tetragonal H4PdRb2 in #136
functional: DFT (r2SCAN)
electron effective mass m*: 1.00 m_e

LiTl2AsBr6 in R-3
functional: r²SCAN+rVV10
electron effective mass m*: 0.68 m_e

orthorhombic AuNa2Sb in #63
functional: r²SCAN+rVV10
electron effective mass m*: 0.23 m_e

monoclinic NpO5RbTi in #15
functional: DFT (r2SCAN)
electron effective mass m*: 3.90 m_e